Compound & Symmetry & Theory & Average electron effective mass [m0] \\
\hline
AlInZn3O6 & R3m & r2SCAN meta-GGA & 0.29 \\
RhCoCs2S4 & Fddd & r2SCAN+rVV10 & 6.30 \\